{"formula": "amorphous SiO2 film surface with an areal OH density of 4.1/nm²", "case": "reaction MoCl5 → MoCl4* + Cl*, 1.45 nm² surface unit cell", "xc": "r2SCAN+rVV10", "remark": "one patch of a glass that a learned potential made; the slab has a lower form", "transition-state Bader charge of the reacting Si atom [e]": 3.25, "transition-state Bader charge of the reacting O atom [e]": -1.50, "transition-state Bader charge of the reacting Mo atom [e]": 2.14, "transition-state Bader charge of the reacting Cl atom [e]": -0.57}